DFT results

crystal  space group  theory  atomic volume [Å3/atom]
Mn6Ga2N  P4/mmm, #123  DFT (r2SCAN)  14